Calculated properties

Formula; Symmetry; Case; Theory; Remark; Result
Y6SbP2Se3; P-1, no. 2; S_{P}, 1 out of 6; r²SCAN; -; "unit-cell edge length a 4.087 Å; lattice parameter b 8.269 Å; c-axis lattice parameter 9.204 Å; average distance from the impurity site to the 6 nearest atoms 2.831 Å; ΔV/V (per-atom volumes) -0.349 %"
RbKPdBr4; Pmmm; Cl substituting for Br, 1 in 16; rev-vdW-DF2; doubtful; calculated largest energy gap near the Fermi level 1.292 eV